HSE12s predicts that HfTiTe4 (space group P2/c) has a computed Eg of 0.00 eV. vdW-DF2 predicts that tetragonal MnCu4Hg5 (space group P4/mmm, No. 123) (-2.4% biaxial strain in the (001) plane) has a computed Eg of 0.00 eV.